Computed values

Q: What does GGA-PBE give for TaNbCN (Cm)?
A: The density of states within about 0.4 eV of the Fermi energy is 0.515 states/eV per atom and the mixing energy relative to TaNbN2 and TaNbC2 in the Pmm2 structure is -31.52 meV/atom.

Task: estimate the GGA-PBE result for Ni4AlAs3 (P-6m2).
Answer: density of states within about 0.4 eV of the Fermi energy 0.530 states/eV per atom

Task: estimate the GGA-PBEsol result for Re3MoO12 (P4/mmm).
Answer: density of states within about 0.4 eV of the Fermi energy 0.184 states/eV per atom

Task: estimate the GGA-PBE result for GeSi4C (P3m1).
Answer: density of states within about 0.4 eV of the Fermi energy 0.114 states/eV per atom